* Al(CH3)3* + TiF4* ⟶ Al(CH3)3F* + TiF3* step at the Al-terminated γ-TiAl (110) slab: harmonic transition-state theory on rev-vdW-DF2 (remark: this method missed its lab check on barriers; a much lower path may exist; only an estimate, as no saddle converged; further bonds break past the saddle) log10 of the forward rate constant in s⁻¹ at 200 °C, per site at unit coverages -5.9, log10 of the forward rate constant in s⁻¹ at 300 °C, per site at unit coverages -2.6, log10 of the forward rate constant in s⁻¹ at 400 °C, per site at unit coverages -0.2, lg(k_rev/s⁻¹) at 300 °C, site-normalised, unit coverages 2.5
* reaction Ru(CH2CHCHCH2)(PhEt)* → Ru(cyclo[C(CHCH3)CHCHCHCHCH])(CH2CHCHCH2)* + H* on Ru(0001) precovered with 0.6 PhEt per nm², 1.59 nm² cell, PhEt: ethylbenzene: harmonic transition-state theory on optB88-vdW//rev-vdW-DF2 (remark: the same calculation in rev-vdW-DF2 missed its lab check on clean surfaces' barriers; may be too fast, as any rise to the separated fragments isn't counted) log10(k_f/s⁻¹) at 200 °C 10.2, log10(k_f/s⁻¹) at 300 °C 10.7, log10(k_f/s⁻¹) at 400 °C 11.1, log10 of the probability of reaction per impinging gas molecule at 300 °C, provided the layer does not block it 0.0